Calculated properties

compound & symmetry & functional & result \\
\hline
orthorhombic Sr₂Zn₅In & Cmcm & DFT (r2SCAN) & elastic constant (C11) 83.4 GPa; elastic constant (C12) 24.4 GPa; elastic constant (C13) 37.8 GPa; elastic constant (C22) 77.3 GPa; elastic constant (C23) 27.1 GPa; elastic constant (C33) 89.6 GPa \\
triclinic Ba(OH)I·4H₂O & P1̄ & r²SCAN+rVV10 & elastic constant (C45) 0.1 GPa; elastic constant (C46) 0.5 GPa; elastic constant (C56) -0.7 GPa \\
cubic ZrCuAgZn & F4̄3m & DFT (r2SCAN) & elastic constant (C11) 163 GPa; elastic constant (C12) 109 GPa; elastic constant (C44) 75.0 GPa \\
monoclinic Y₄PtPTe₂ & P2/m & r²SCAN+rVV10 & elastic constant (C44) 51.4 GPa; elastic constant (C55) 45.2 GPa; elastic constant (C66) 37.6 GPa; elastic constant (C15) -13.7 GPa; elastic constant (C25) 17.4 GPa; elastic constant (C35) 2.0 GPa \\